* double perovskite Ca₂ScNbO₆: r2SCAN meta-GGA net magnetic moment 0.00 μB per atom
* Ba₃Ga(BO₃)₃ (R3̄, no. 148): r2SCAN meta-GGA shear modulus 46 GPa, Young's modulus 120 GPa
* La2Rh6B (Fm-3m): DFT (PBEsol) bulk modulus 176 GPa
* MgFe₄Al (F4̄3m, no. 216): r2SCAN meta-GGA shear modulus 62 GPa, Young's modulus 158 GPa
* chalcopyrite CdSnP2 (I-42d): r²SCAN+rVV10 formation energy -0.16 eV per atom [experiment: formation enthalpy = -89.8 kJ/mol]
* Al₂SnO₅ (Pnnm, no. 58): r2SCAN meta-GGA density 4.19 g/cm³, energy above competing phases 224 meV/atom, cohesive energy 5.63 eV/atom
* ScGeSe3 (R-3): r2SCAN meta-GGA bulk modulus 23 GPa
* HfSbTe (Immm): r2SCAN meta-GGA density 9.31 g/cm³, energy above competing phases -2 meV/atom, cohesive energy 4.46 eV/atom, states at Fermi level 0.16 per eV per atom